Simulation summary

LiRhPtAl4 (P4/mmm); PBE; ΔH_f -0.77 eV atom⁻¹
CoNbTe2 (Pmna); r2SCAN+rVV10; ΔH_f -0.37 eV atom⁻¹
CsKSiF6 (F-43m); PBE; ΔH_f -3.11 eV atom⁻¹
3R-Ta2CS2 (R-3m); r2SCAN; ΔH_f -1.06 eV atom⁻¹
TiMo (Fd-3m); r2SCAN; ΔH_f -0.06 eV atom⁻¹
KTlCl4 (I4_1/a); r2SCAN; ΔH_f -1.37 eV atom⁻¹
Ra2FePdO6 (R3m); r2SCAN+U; ΔH_f -1.90 eV atom⁻¹
FeCrF6 (Fm-3m); r2SCAN+U; ΔH_f -2.81 eV atom⁻¹
KMoF4 (Immm); PBE; ΔH_f -2.54 eV atom⁻¹
Er2Yb3Mg4 (I4mm); PBE; ΔH_f -0.06 eV atom⁻¹
TiMn2Ni3Sb3 (Imm2); r2SCAN+rVV10; ΔH_f -0.48 eV atom⁻¹
Gd2LuSi2H4 (Cmmm); r2SCAN; ΔH_f -0.73 eV atom⁻¹